Calculated properties

alpha-Ti (P63/mmc), +4.5% shear strain between [0001] and [11-20] / rSCAN / Fermi velocity averaged over the Fermi surface: 2.939 10⁵ m/s / total energy per atom referenced to zero strain: 5.831 meV/atom / stress in shear: 2.241 GPa
InBi (P4/mmm), at 2 GPa / BLYP (remark: doubtful) / Fermi velocity averaged over the Fermi surface: 8.447 10⁵ m/s
AsS (Fm-3m) / HSE06+D3(BJ) / Fermi velocity averaged over the Fermi surface: 13.40 10⁵ m/s
AuVTe2 (R-3m), pressure: 15 GPa / r²SCAN (remark: doubtful) / Fermi velocity averaged over the Fermi surface: 2.929 10⁵ m/s
Hf2Sn (I4/mmm), +3% biaxial strain in the (001) plane / LDA / Fermi velocity averaged over the Fermi surface: 3.168 10⁵ m/s
ordered W0.5Mo0.5Ni (P4/mmm) / r²SCAN (remark: doubtful) / Fermi velocity averaged over the Fermi surface: 3.691 10⁵ m/s
InAs (P-6m2) / AM05 (remark: doubtful) / Fermi velocity averaged over the Fermi surface: 9.907 10⁵ m/s
ordered Mg0.5Zn0.5Ag (P4/mmm), lattice parameters set to MgAg2Sn values / PBEsol (remark: doubtful) / Fermi velocity averaged over the Fermi surface: 11.57 10⁵ m/s